With the Bethe-Salpeter equation (on r2SCAN's bands), we obtain for KOCN (potassium cyanate) [Ima2] (gap: G0W0) a S_1 exciton binding energy (BSE) of 2.212 eV, an E(first bright exciton) − E(S_1) of 747 meV, an energy spacing from the lowest singlet exciton (S_1) to the first nondark one of 565 meV and an E(S_1) − E(T_1) of 1001.2 meV.

With the Bethe-Salpeter equation (on r2SCAN's bands), we obtain for KHS (potassium hydrogen sulfide) [P2₁/m] a S_1 exciton binding energy (BSE) of 1.254 eV, an E(first bright exciton) − E(S_1) of 76 meV, a first bright exciton's total oscillator strength of 0.16 per nm³ and an E(S_1) − E(T_1) of 652.6 meV.